First-principles data

Ag₂SrGe₂ [I4/mmm], r2SCAN-optimized geometry by r2SCAN + SOC + Boltzmann transport with a constant relaxation time (remark: the same calculation in r2SCAN missed its lab check on Hall coefficients for a constant mean free path; a component's sign depends on the scattering that is assumed) => ordinary low-field Hall coefficient R_H for B ∥ a at 295 K (negative for electrons) -0.813 ×10⁻¹⁰ m³/C, R_H (ordinary, B → 0, B ∥ c, T = 295 K, negative if electron-like) -0.779 ×10⁻¹⁰ m³/C, direction-averaged ordinary low-field Hall coefficient R_H at 295 K (negative for electrons) -0.802 ×10⁻¹⁰ m³/C
adsorbate-free Mo(110) surface, ordered monolayer of the alkyne C8H6 (R-C≡CH → RCC* + ½ H2, R = phenyl), areal density 4.09 nm⁻², 2-molecule supercell by r2SCAN+rVV10 on rev-vdW-DF2 geometries (remark: not checked against measurements) => reaction energy per molecule relative to the uncoated surface and gas-phase molecules (negative = favorable) -4.00 eV, work function of the surface without the monolayer 4.77 eV
the aqueous cleavage of the Ge-Si bond of GeH3-SiH3 (a cluster model of SiGe) by F⁻, 3 further explicit waters, etchant at 1 mol/L, an alternative to the lowest path found, direct path with no adduct by PBE0-D3(BJ)/SMD//B3LYP-D4 (remark: this method missed its lab check; ωB97M-V's barriers for Ge and SiGe are far above those from measured etch rates) => Gibbs free energy of activation ΔG‡ at 25 °C for the greatest climb from the reactants or any previously reached minimum 177.6 kJ/mol
splitting of the SiF-Si surface dimer at its Si-Si bond by HF₂⁻ dissolved in water, on a nine-atom Si(100) cage with added H termination that models silicon, plus 3 explicit H2O, etchant conc. 1 M, proceeding associatively by ωB97M-V/SMD//B3LYP-D4 (remark: this method missed its lab check) => electronic energy of the reactant complex relative to the isolated reactants -23.0 kJ/mol, electronic energy change from the separated reactants to the first transition state (forming the Si-F bond) -16.5 kJ/mol, electronic energy of INT1 (adduct) relative to the isolated reactants -34.0 kJ/mol, second-transition-state electronic energy ΔE measured from the isolated reactants (Si–Si bond scission) -24.1 kJ/mol, E_el(INT2, bond cleaved, new group on the center) − E_el(separated reactants) -21.8 kJ/mol, electronic energy of the third transition state relative to the separated reactants (Si-O forms and 2 H transfers) 8.5 kJ/mol
amorphous In-Ga-Zn oxide (In:Ga:Zn = 2:2:1), O atom (bonded to 3 In and 1 Ga; 3.63 Å from the defect) at interstitial H (charge -1; as a hydroxyl; nearest metals In at 2.6 Å, In at 2.6 Å, In at 2.8 Å, Zn at 3.1 Å and In at 3.2 Å) by HSE06 on r2SCAN geometries (remark: such values missed their lab check; a learned potential made the glass; metals trap two of the electrons, and in HSE06 such forms are almost never as stable as charge +1; includes a lasting rearrangement of the glass) => ¹⁷O C_Q 4.00 MHz
gas-phase dissociative ionization e⁻ + GeCpMe3 → GeMe3 + Cp⁺ + 2 e⁻ by B2GP-PLYP-D3(BJ)//ωB97X-D3(BJ) (remark: not checked against measurements) => thermodynamic threshold energy at 0 K 11.06 eV
SiO₂ (amorphous, dried, strained and exposed Si, free OH: 1.4/nm²), C atom (in C2H5S; bonded to 3 H and C) of reacted EtSH (split into C2H5S (on Si) and H (on O)), surface coverage 0.69 nm⁻² by PBEsol ΔSCF on r2SCAN+rVV10 geometries (remark: not checked against measurements; one small patch, and a learned potential made the glass; the surface is metastable, as it has a lower form; other products may be lower) => binding-energy shift of the C 1s photoelectron peak relative to C attached to 3 H and one C in gaseous ethanethiol -0.95 eV
CH3Cl adsorbed on Ni/Si-terminated NiSi(010) (axes b < a < c) by rev-vdW-DF2 (remark: this method missed its lab check on binding energies) => harmonic-oscillator adsorption free energy at 10 Pa, 200 °C 0.69 eV, harmonic-oscillator adsorption free energy at 10 Pa, 300 °C 0.90 eV, harmonic-oscillator adsorption free energy at 10 Pa, 400 °C 1.11 eV
wurtzite-type AlN with magnesium substituted on 16.7% and zirconium on 16.7% of the cation sites, cell and ions relaxed to zero stress, single Al₃₂Mg₈Zr₈N₄₈ SQS cell by LDA (remark: the same calculation in r2SCAN+rVV10 missed its lab check) => thickness-extensional coupling factor squared, k_t² 20.9 %
a 3-atom Pt cluster on graphene, unreacted with the surface by rev-vdW-DF2 (remark: the same calculation in r2SCAN+rVV10 missed its lab check) => energy of the heaped or upright form less the flat-lying form -1.09 eV
amorphous In-Ga oxide (In:Ga = 1:5), O atom (bonded to 3 Ga; 3.36 Å from the defect) at interstitial H (charge +1; as a hydroxyl; nearest metals Ga at 2.3 Å, Ga at 2.6 Å, Ga at 2.6 Å, Ga at 2.7 Å and Ga at 2.9 Å) by HSE06 on r2SCAN geometries (remark: such values missed their lab check; a learned potential made the glass) => ¹⁷O C_Q 5.32 MHz
Ti [P6₃/mmc], (0001) I3 (T2) stacking fault by PBEsol on r2SCAN geometries (remark: not checked against measurements) => planar fault energy 384 mJ/m²
one He atom on free-standing pristine monolayer InSe by HSE06-D3(BJ) on r2SCAN+rVV10 geometries (remark: r2SCAN+rVV10 missed its lab check on the few such cases measured) => E_ads (physisorption, negative = bound) -0.027 eV, E(in-pore minimum) − E(sheet) − E(free gas) 0.53 eV
substrate-free HfO₂ film with a thickness of 5 cation layers, cut parallel to the (111) plane of the polar Pca21 crystal, polar axis c, with 1 × (O²⁻ added on the positive face and O²⁻ taken off on the negative face) per 45 Å² cell by r2SCAN+rVV10 (remark: not checked against measurements; includes the effect of the field from its faces' net charge) => surface excess energy per unit area relative to the parent crystal, averaged over both sides 1.864 J m⁻², ΔE_tot w.r.t. the bulk P21/c phase 567.4 meV per cation, ΔE per added surface charge pair vs. the bare slab (ΔE < 0 is favorable) 0.567 eV
aqueous [Fe(CH2N5)(H2O)5]⁺, octahedral, quintet, ligand bound by 1 ring N; ligand, in any protonation state: 5-aminotetrazolate by ωB97M-V/SMD//B3LYP-D4 with no outer waters => Fe IAO atomic charge 1.42 e, intrinsic atomic orbital charge on the 5-aminotetrazolate ligand -0.79 e, IAO group charge averaged over the water ligands 0.07 e, q_IAO(most positive H) 0.436 e, net spin population (α − β) on Fe 3.79
wurtzite AlN [P63mc], interstitial C, charge +3, spin 1/2, about C3v symmetry, nucleus: Al with 4 N at 1.86 to 2.01 Å, 2.45 Å from the atom with the most spin, mean of 3 alike by PBEsol on HSE06 geometries (remark: this charge is never the stable one; a lower, rearranged state exists; the isotropic part lacks core polarization) => ²⁷Al isotropic hyperfine coupling constant 27.9 MHz, ²⁷Al dipolar hyperfine coupling b (A_∥ = a_iso + 2b) -0.87 MHz
electron-impact cracking of WF(NH₂) gas to W(NH₂)⁺ + F + 2e⁻ by B2GP-PLYP-D3(BJ)//ωB97X-D3(BJ) (remark: not checked against measurements; a ground state's spin is unsure) => thermodynamic threshold energy at 0 K 12.96 eV
cyclo[C(CC)CHCHC(CH₂)CHCH](ads) + O(ads) → cyclo[C(CC)CHCHC(CH)CHCH](ads) + OH(ads) on Ru(0001) by rev-vdW-DF2 (remark: this method missed its lab check) => activation energy E_a (reference: reactants adsorbed separately) 1.62 eV
Cl₂ on clean C54-TiSi₂(001), coverage 0.64 per nm², reacted: split into 2 × Cl (on Ti), 1 Cl-Cl bond opened by rev-vdW-DF2 (remark: the thin slab distorts; the surface is metastable, as it has a lower form) => shortest Cl(adsorbate)-Ti(surface) bond length 2.26 angstrom
amorphous In-Ga-Zn oxide (In:Ga:Zn = 1:3:6), In atom (bonded to 6 O; to 5 O without the defect; 3.82 Å from the defect) at an O vacancy (charge 0; the missing O was bonded to 1 Ga and 3 Zn; nearest metals Zn at 1.4 Å, Zn at 1.6 Å, Zn at 2.0 Å, Ga at 2.5 Å and Zn at 2.9 Å) by HSE06 on r2SCAN geometries (remark: such values missed their lab check, which had only other elements; a learned potential made the glass) => nuclear quadrupole interaction constant C_Q(¹¹⁵In) 220 MHz
one nickel atom on an unsupported, defect-free monolayer of GaSe by r2SCAN+rVV10 (remark: this method missed its lab check) => binding energy at the global-minimum site with respect to the free atom, positive if bound 3.93 eV, saddle-point energy for permeation relative to the free atom -2.42 eV, relative energy of the deepest site (zero: Ni atom in its bulk) 0.92 eV, energy at the through-sheet saddle point with respect to bulk nickel 2.43 eV
InGaZnO₄ (amorphous, quench rate = 3 K/ps), O atom (bonded to 3 In and 1 Zn; 3.21 Å from the defect) at interstitial H (charge -1; as a hydroxyl; nearest metals Ga at 2.4 Å, Zn at 2.5 Å, Zn at 2.6 Å, In at 2.7 Å and In at 2.8 Å) by HSE06 on r2SCAN geometries (remark: such values missed their lab check; a learned potential made the glass; metals trap two of the electrons, and in HSE06 such forms are almost never as stable as charge +1; includes a lasting rearrangement of the glass) => ¹⁷O C_Q 1.80 MHz
adsorbed Ta(CH₃)₃Cl₂ on ε-TaN(10-11) (N termination) by r2SCAN+rVV10//rev-vdW-DF2 (remark: the same calculation in rev-vdW-DF2 missed its lab check on binding energies; some starts fell apart, so it may be short-lived) => harmonic-oscillator adsorption free energy at 10 Pa, 200 °C -2.17 eV, harmonic-oscillator adsorption free energy at 10 Pa, 300 °C -1.84 eV, harmonic-oscillator adsorption free energy at 10 Pa, 400 °C -1.51 eV
CO on CsCl-type RuSi(110) terminated by both Ru and Si by RPBE//rev-vdW-DF2 (remark: the same calculation in rev-vdW-DF2 missed its lab check) => adsorption energy E_ads (negative = bound) -1.40 eV, reaction energy to form it from the gases CH₄, H₂O and H₂ 1.32 eV